Mg3SbN [Pm-3m] | r2SCAN+rVV10 | bulk modulus K: 88 GPa
B5C2N5 [Cm] | an optimally tuned hybrid (PBE-based) | theoretical difference between the minimum direct gap and the fundamental gap with the optimally tuned hybrid functional: 0.00 eV | SR exact-exchange weight from optimal tuning: 23.6 % | mean-square spread of the Wannier orbital chosen for optimal tuning: 2.33 Å²